the radium telluride (1 0 0) surface (Fm-3m, cubic) was studied in r²SCAN+rVV10, where its IP equals 4.44 eV.